Calculated properties

PBEsol predicts that the (11-20) surface of MnNiSn (space group P63/mmc) (6.5 Å film) has a DOS within ~0.2 eV of E_F of 0.873 states/eV per atom, an electron spin polarization in an energy window around E_F of -28.57 % and a largest local magnetic moment (spin contribution) of 3.518 Bohr magnetons. PBEsol+SOC gives UNi2P2 (100) (space group I4/mmm, No. 139) (5.6 Å thin film) (remark: doubtful) a DOS within ~0.2 eV of E_F of 1.464 states/eV per atom, a largest local magnetic moment (spin contribution) of 2.003 Bohr magnetons and a maximum absolute site-resolved orbital moment m_orb of 2.254 Bohr magnetons. HISS predicts that SrZrPt2 (110) (space group P4/mmm, No. 123) (12.0 Å thin film) has a DOS within ~0.2 eV of E_F of 0.491 states/eV per atom. HSE06 predicts that LaRhPdSbAs (100) (space group P4/nmm, No. 129) (4.5 Å thin film) has a DOS within ~0.2 eV of E_F of 0.392 states/eV per atom. LDA gives TiW4 (101) (space group I4/m, No. 87) (8.6 Å thin film) a DOS within ~0.2 eV of E_F of 0.875 states/eV per atom. LDA gives the (010) surface of CoSn4 (space group Ccce) (23.0 Å film) (remark: doubtful) a DOS within ~0.2 eV of E_F of 0.388 states/eV per atom. r2SCAN predicts that CrPt5 (space group Cmmm, No. 65) has a DOS within ~0.2 eV of E_F of 1.255 states/eV per atom, an electron spin polarization in an energy window around E_F of 39.13 % and a largest local magnetic moment (spin contribution) of 3.107 Bohr magnetons. HSE06 gives a (100) film of LaAg4Al2 (about 10 Å thick, orientation given in the ordered crystal's axes, with lithium in place of the outermost silver) a DOS within ~0.2 eV of E_F of 0.438 states/eV per atom. HSE06 predicts that Ni3In2 (10-11) (space group P63/mmc, No. 194) (8.5 Å thin film) has a DOS within ~0.2 eV of E_F of 0.350 states/eV per atom. HSE03 gives Hf2Zr2NbN5 (110) (space group I4mm, No. 107) (6.7 Å thin film) a DOS within ~0.2 eV of E_F of 0.221 states/eV per atom. HSEsol predicts that V4MnAl (110) (space group P4/mmm, No. 123) (8.4 Å thin film) has a DOS within ~0.2 eV of E_F of 0.712 states/eV per atom. HSE06 gives a (110) film of TiTa2Ru4Al (approximately 9 Å thick) a DOS within ~0.2 eV of E_F of 0.320 states/eV per atom. LDA predicts that MgYPdAg (110) (space group F-43m, No. 216) (21.6 Å thin film) has a DOS within ~0.2 eV of E_F of 0.643 states/eV per atom. PBEsol predicts that a (11-20) film of KYbS2 (about 8 Å thick) (remark: 4f levels left out) has a DOS within ~0.2 eV of E_F of 3.161 states/eV per atom. r²SCAN+SOC gives ZrCu2Ga (space group Fm-3m, No. 225) a DOS within ~0.2 eV of E_F of 0.279 states/eV per atom and an average Fermi velocity of 7.944 10⁵ m/s. r2SCAN gives the (001) surface of Ti6AuGa5 (space group Immm) (5.9 Å film) a DOS within ~0.2 eV of E_F of 1.113 states/eV per atom. LDA predicts that Zr4Al (001) (space group I4/m, No. 87) (8.5 Å thin film) has a DOS within ~0.2 eV of E_F of 1.304 states/eV per atom. rev-vdW-DF2 gives bcc vanadium (11-20) (10.7 Å thin film) a DOS within ~0.2 eV of E_F of 1.668 states/eV per atom. LDA gives the (101) surface of Zr4In2N (space group I41/amd) (8.7 Å film) a DOS within ~0.2 eV of E_F of 0.943 states/eV per atom. r2SCAN predicts that NbPt2 (100) (space group Immm, No. 71) (5.6 Å thin film) has a DOS within ~0.2 eV of E_F of 1.023 states/eV per atom. vdW-DF2 predicts that Sc3Rh (010) (space group Pnma, No. 62) (8.4 Å thin film) has a DOS within ~0.2 eV of E_F of 1.444 states/eV per atom. LDA gives the (100) surface of ZrAu2 (space group I4/mmm) (8.9 Å film) a DOS within ~0.2 eV of E_F of 0.685 states/eV per atom. r²SCAN+SOC predicts that SrRuPF (100) (space group P4/nmm, No. 129) (10.0 Å thin film) has a DOS within ~0.2 eV of E_F of 0.243 states/eV per atom. rVV10 gives a sheet of Hf2STe3 (space group C2/m, No. 12) (3 layers thick) a DOS within ~0.2 eV of E_F of 0.200 states/eV per atom. PBEsol gives VRu2Ga (110) (space group Fm-3m, No. 225) (4.2 Å thin film) a DOS within ~0.2 eV of E_F of 0.903 states/eV per atom. PBEsol predicts that ScZrTi2P2 (space group I4mm, No. 107) has a DOS within ~0.2 eV of E_F of 0.715 states/eV per atom, a G_VRH of 86.59 GPa, an E_VRH of 216.1 GPa, a c11 of 216.4 GPa, a c12 of 125.3 GPa and a c13 of 76.21 GPa. SG4 gives Nb4InB2P (space group P-6m2, No. 187) a DOS within ~0.2 eV of E_F of 0.241 states/eV per atom. r2SCAN predicts that PtCu3 (111) (space group Pm-3m, No. 221) (8.5 Å thin film) (remark: doubtful) has a DOS within ~0.2 eV of E_F of 0.340 states/eV per atom. HISS gives Sc3Pd2In3 (10-10) (space group P-62m, No. 189) (19.2 Å thin film) a DOS within ~0.2 eV of E_F of 0.500 states/eV per atom. WC predicts that the (101) surface of AuIn8 (space group I4/mmm) (8.2 Å film) (remark: doubtful) has a DOS within ~0.2 eV of E_F of 0.378 states/eV per atom. vdW-DF2 gives BaCa3Pd (10-10) (space group P63/mmc, No. 194) (7.0 Å thin film) (remark: doubtful) a DOS within ~0.2 eV of E_F of 0.819 states/eV per atom. PBEsol predicts that Pd2SnSe3 (0001) (space group P-3m1, No. 164) (15.0 Å thin film) has a DOS within ~0.2 eV of E_F of 0.543 states/eV per atom.